Calculations on an O atom (bonded to 2 Ga and 1 Zn at 1.84 to 1.95 Å) in InGaZnO<sub>4</sub> (amorphous, quench rate = 3 K/ps) (defect-free, quenched sample 5) with r2SCAN (remark: such values missed their lab check; a learned potential made the glass) yield a NQCC C_Q for ¹⁷O of 5.84 MHz and a quadrupolar asymmetry parameter η<sub>Q</sub> of 0.51.